DFT results

Crystal & Space group & System & Method & Result \\
\hline
Li2MgSnTe4 & I-4 & - & LDA & harmonic average of the effective mass of holes over crystal directions 0.373 m₀ \\
S2 Sc3 Te1 & No. 164 & at 1 GPa & r²SCAN+D3(BJ) & ΔV/V -1.766 % \\